Computed values

Si(100)-(2×1), with one H on each dimer atom, etch step (*Si)2(*SiH)Si(CH3) + HCl(g) → (*Si)2SiCl(CH3) + *SiH2 (HCl breaking the Si-Si dimer bond), 1.18 nm² cell
functional: RPBE//r²SCAN+rVV10
remark: r2SCAN+rVV10 missed its lab check on barriers
activation barrier (from the adsorbed state): 1.50 eV
transition-state energy (relative to the separated reactants): 1.56 eV
reverse barrier: 1.47 eV
overall barrier (largest rise from any state to a later one): 1.56 eV

amorphous SiO2 with 4.1 OH per nm², reaction O-H* + Si(nPr)(OMe)3 → O-Si(nPr)(OMe)2* + MeOH (first ligand exchange), 1.45 nm² cell
functional: rev-vdW-DF2//r²SCAN+rVV10
remark: r2SCAN+rVV10 missed its lab check on barriers; one patch of a glass that a learned potential made
activation barrier (from the adsorbed state): 1.41 eV
transition-state energy (relative to the separated reactants): 0.05 eV
reverse barrier (from the adsorbed products): 1.37 eV
overall barrier (largest rise from any state to a later one, desorption included): 1.41 eV

(0001) surface of β-Si3N4 with 6.0 OH and 6.0 NH groups per square nanometre, reaction O-H* + Hf(MeCp)2Me(OMe) → O-Hf(MeCp)2Me* + MeOH (Hf(MeCp)2Me(OMe) = methoxo(methyl)bis(methylcyclopentadienyl)hafnium), 1.50 nm² cell
functional: optB88-vdW//r²SCAN+rVV10
remark: r2SCAN+rVV10 missed its lab check on barriers; the slab has a lower form
activation barrier (from the adsorbed state): 0.78 eV
transition-state energy (relative to the separated reactants): -0.49 eV